Computed values

## Cr1 Li1 Se2 in P-3m1, #164
DFT (LDA) results
remark: doubtful: it includes the strain energy of another functional's geometry
enthalpy of formation: -0.8 eV per atom